DD-r²SCAN predicts that the Te$_{O}$ defect in monoclinic HfO$_{2}$ (4-fold Hf-coordinated O site, mean distance 2.20 Å, total magnetic moment 0 μB for q = +4 and 1 μB for q = +3) (remark: it has rearranged away from the named sites; one charge is never the lowest (negative U); an unsure charge correction; the host also self-traps holes; such values missed their lab check) has an emission FWHM at 0 K for hole capture in charge state +3 of 0.55 eV.